First-principles data

r²SCAN+U shifted to the HSE06 gap predicts that RaU(PO4)2 [C2/c] has a static index of refraction (electronic only) of 1.78, an optical dielectric constant of 3.16, an optical constant n at 589 nm of 1.80, a Δn(λ → ∞) of 0.034, a birefringence at 589 nm of 0.038 and an Abbe coefficient of 52.
r²SCAN shifted to the HSE06 gap gives ordered LiNbSe<sub>0.5</sub>S<sub>1.5</sub> [P3m1, trigonal] a static index of refraction (electronic only) of 3.40, an optical dielectric constant of 11.6, an optical constant n at 589 nm of 4.47, a Δn(λ → ∞) of 0.794, a birefringence at 589 nm of 1.746 and a direct-transition absorption onset at α = 1 × 10⁴ cm⁻¹ of 1.78 eV.
r²SCAN+rVV10 shifted to the HSE06 gap predicts that C28H22N2Nd2O18 [P-1] has a static index of refraction (electronic only) of 1.80, an optical dielectric constant of 3.24, an optical constant n at 589 nm of 1.86, a Δn(λ → ∞) of 0.327, a birefringence at 589 nm of 0.396 and an Abbe coefficient of 19.
r²SCAN shifted to the HSE06 gap + spin-orbit coupling predicts that BiCl<sub>6</sub>Cu<sub>2</sub>Rb [R-3, rhombohedral] has a static index of refraction (electronic only) of 1.92, an optical dielectric constant of 3.68, an optical constant n at 589 nm of 2.08, a Δn(λ → ∞) of 0.188, a birefringence at 589 nm of 0.290 and a direct-transition absorption onset at α = 1 × 10⁴ cm⁻¹ of 2.70 eV.
When Sb2O3 (Fd-3m) is measured, the refractive index is 2.1 (senarmontite, at 589 nm). r²SCAN+rVV10 shifted to the HSE06 gap predicts that antimony(III) oxide [Fd-3m, cubic] has a static index of refraction (electronic only) of 2.12, an optical dielectric constant of 4.49, an optical constant n at 589 nm of 2.19, an Abbe coefficient of 21, a direct-transition absorption onset at α = 1 × 10⁴ cm⁻¹ of 4.34 eV and a calculated blueshift of the absorption onset from the bandgap of 0.21 eV.
r²SCAN shifted to the HSE06 gap predicts that Ce<sub>2</sub>Na<sub>3</sub>PuS<sub>6</sub> [C2/m, monoclinic] has a static index of refraction (electronic only) of 2.08, an optical dielectric constant of 4.34, an optical constant n at 589 nm of 2.15, a Δn(λ → ∞) of 0.155, a birefringence at 589 nm of 0.192 and an Abbe coefficient of 17.
r²SCAN shifted to the HSE06 gap predicts that CaHf<sub>2</sub>O<sub>8</sub>W [Cmmm, orthorhombic] has a static index of refraction (electronic only) of 2.13, an optical dielectric constant of 4.53, an optical constant n at 589 nm of 2.19, a Δn(λ → ∞) of 0.092, a birefringence at 589 nm of 0.093 and an Abbe coefficient of 23.
r²SCAN+U shifted to the HSE06 gap predicts that Be<sub>3</sub>Mn<sub>4</sub>O<sub>12</sub>SeSi<sub>3</sub> [P-43n, cubic] has a static index of refraction (electronic only) of 1.75, an optical dielectric constant of 3.05, an optical constant n at 589 nm of 1.78, an Abbe coefficient of 38, a direct-transition absorption onset at α = 1 × 10⁴ cm⁻¹ of 4.66 eV and a calculated blueshift of the absorption onset from the bandgap of 0.12 eV.
r²SCAN+rVV10 shifted to the HSE06 gap predicts that C<sub>12</sub>H<sub>12</sub>O<sub>6</sub>P<sub>2</sub> [P2<sub>1</sub>/c, monoclinic] has a static index of refraction (electronic only) of 1.84, an optical dielectric constant of 3.38, an optical constant n at 589 nm of 1.91, a Δn(λ → ∞) of 0.428, a birefringence at 589 nm of 0.533 and an Abbe coefficient of 15.
r²SCAN+rVV10 shifted to the HSE06 gap gives C12H12Br4CuN2 [P-1] a static index of refraction (electronic only) of 1.84, an optical dielectric constant of 3.37, an optical constant n at 589 nm of 1.89, a Δn(λ → ∞) of 0.218, a birefringence at 589 nm of 0.214 and an Abbe coefficient of 20.
r²SCAN+U+rVV10 shifted to the HSE06 gap predicts that ClCoMoO<sub>4</sub> [P4/nmm, tetragonal] has a static index of refraction (electronic only) of 2.11, an optical dielectric constant of 4.46, an optical constant n at 589 nm of 2.26, a Δn(λ → ∞) of 0.118, a birefringence at 589 nm of 0.157 and an Abbe coefficient of 8.3.
r²SCAN+rVV10 shifted to the HSE06 gap predicts that vanadium disulfide [P6<sub>3</sub>mc, hexagonal] has a static index of refraction (electronic only) of 3.82, an optical dielectric constant of 14.6, an optical constant n at 589 nm of 3.83, a Δn(λ → ∞) of 0.745, a birefringence at 589 nm of 0.420 and a direct-transition absorption onset at α = 1 × 10⁴ cm⁻¹ of 0.88 eV.
r²SCAN+rVV10 shifted to the HSE06 gap gives AlPTe<sub>4</sub> [P-42c, tetragonal] a static index of refraction (electronic only) of 3.11, an optical dielectric constant of 9.65, an optical constant n at 589 nm of 4.28, a Δn(λ → ∞) of 0.051, a birefringence at 589 nm of 0.244 and a direct-transition absorption onset at α = 1 × 10⁴ cm⁻¹ of 1.83 eV.
Measurements on B2BaO8Si2 (Pnma) find a refractive index of 1.649 (at 589 nm, least principal value). r²SCAN shifted to the HSE06 gap gives maleevite (B<sub>2</sub>BaO<sub>8</sub>Si<sub>2</sub>) a static index of refraction (electronic only) of 1.63, an optical dielectric constant of 2.67, an optical constant n at 589 nm of 1.64, a Δn(λ → ∞) of 0.001, a birefringence at 589 nm of 0.001 and an Abbe coefficient of 84.
r²SCAN+rVV10 shifted to the HSE06 gap gives CH10BN3 [I41/amd] a static index of refraction (electronic only) of 1.56, an optical dielectric constant of 2.44, an optical constant n at 589 nm of 1.58, a Δn(λ → ∞) of 0.074, a birefringence at 589 nm of 0.079 and an Abbe coefficient of 48.
r²SCAN+rVV10 shifted to the HSE06 gap predicts that C<sub>6</sub>H<sub>14</sub>N<sub>4</sub>O<sub>8</sub>S<sub>2</sub> [Cc, monoclinic] has a static index of refraction (electronic only) of 1.70, an optical dielectric constant of 2.91, an optical constant n at 589 nm of 1.73, a Δn(λ → ∞) of 0.179, a birefringence at 589 nm of 0.205 and an Abbe coefficient of 31.